Calculated properties

[rVV10] monoclinic HfVPt2Se8 [P2/m], AFM, alternating (100) planes: calculated energy band gap = 0.00 eV
[PBEsol+DMFT] MnCo5Ga6 [Cmmm]: calculated energy band gap = 0.00 eV
[LDA (VWN)] trigonal Sn3Cl4Br2 [P-3m1]: calculated energy band gap = 1.95 eV
[PBEsol] NiCu4Al2 [R-3m], +2.4% uniaxial strain along [11-20], other dimensions held: calculated energy band gap = 0.00 eV
[HSE06] HgMn2GeO6 [R3]: calculated energy band gap = 2.32 eV
[HSE06] tetragonal SrCuAs [I41md] (remark: doubtful): calculated energy band gap = 0.65 eV
[HSE06] rhombohedral BaMgC2N4 [R-3m]: calculated energy band gap = 3.56 eV
[rVV10+SOC] hexagonal IrNi5 [P-62m], P = 16 GPa: calculated energy band gap = 0.00 eV
[ωB97X] trigonal RbCdSbCl6 [P312], +2.4% equibiaxial strain in (0001), other strain components zero: calculated energy band gap = 8.65 eV
[LDA] La3Rh2InGa2 [Amm2]: calculated energy band gap = 0.00 eV
[AK13] monoclinic AsOF [P21], +1% equibiaxial strain in (010), other strain components zero: calculated energy band gap = 4.88 eV
[HISS] Cr2OTeBr2 [Pmmn], at 1 GPa: calculated energy band gap = 0.00 eV
[WC] Ag2ZnAsSeS3 [Cm], Cm order with 50% unlike pairs (remark: doubtful: the cells may differ in a second way, such as a distortion that only some of them made, so their differences needn't come from the stated change): calculated energy band gap = 0.00 eV
[MS0] monoclinic C3H6O [P21/c], P = 6 GPa: calculated energy band gap = 4.19 eV
[HISS+SOC] tetragonal Sr2Lu2O5 [P4/mmm]: calculated energy band gap = 4.52 eV
[HSE06] monoclinic Ba2SnTe3 [C2/c], biaxial ε∥ = +0.75%, (001) plane: calculated energy band gap = 2.29 eV
[HSE12s] trigonal TaNb7N4 [P3m1]: calculated energy band gap = 0.00 eV
[PBEsol] monoclinic MgCd2Te3 [Cc], +0.5% [010] uniaxial strain: calculated energy band gap = 1.22 eV
[r2SCAN-L] monoclinic Sb8Se5STe6 [Cm]: calculated energy band gap = 0.46 eV
[MS1] tetragonal chromium arsenide (CrAs) [I41md], fixed VAs cell: calculated energy band gap = 0.00 eV [measured: unstrained CrAs (MnP type, Pnma): band gap = 0 eV (a metal, no gap)]
[HSE06] α-gallium oxide, biaxial ε∥ = -1.2%, (10-10) plane: calculated energy band gap = 4.75 eV [measured: unstrained Ga2O3 (α, corundum, R-3c): band gap = 5.1 eV]
[HISS] tetragonal Cs2NiH5 [P4/mmm] (remark: doubtful): calculated energy band gap = 0.42 eV
[HSE06+D3(BJ)] C7H8S [P21], +2.4% biaxial strain in the (010) plane: calculated energy band gap = 4.69 eV
[PBEsol] AgCu2Al4 [Cmmm], on the lattice of RhCu2Al4: calculated energy band gap = 0.00 eV
[LDA] YLuN2 [P-3m1], -1.2% biaxial strain in the (0001) plane: calculated energy band gap = 0.00 eV
[r²SCAN] monoclinic K3CeAs2S8 [P21/c], fixed K3CeP2S8 cell: calculated energy band gap = 0.81 eV
[WC] monoclinic Fe2InGa3Se8 [C2], spin polarisation off: calculated energy band gap = 0.00 eV
[r²SCAN] Sr2Ca2Sb2Se [I4/mmm]: calculated energy band gap = 1.11 eV
[vdW-DF-cx] monoclinic In3GaTeSe2S [Cm], Cm configuration, 50% heteroatomic pairs: calculated energy band gap = 0.60 eV
[HSE06] rhombohedral Ru2CoNi2Al3 [R3m]: calculated energy band gap = 0.00 eV
[rSCAN] orthorhombic CsMg2Pb2As3 [Pmmm]: calculated energy band gap = 0.00 eV
[SCAN+rVV10] tetragonal Sc5IrIn4 [P4/mmm], biaxial ε∥ = +0.5%, (001) plane: calculated energy band gap = 0.00 eV